## Ag2BaGeCl6 in R3, #146
hybrid DFT (HSE06) results
calculated E_g: 4.3 eV

## B2Al4AsSb5 in P3m1
hybrid DFT (HSE06) results
calculated E_g: 0.4 eV

## TiNb2 in Fd-3m, #227, on the lattice of TiW2
hybrid DFT (HSE06) results
calculated E_g: 0.0 eV

## Al2SSe2 in Cm, #8, on the lattice of Ga2SSe2
optB88-vdW results
calculated E_g: 1.5 eV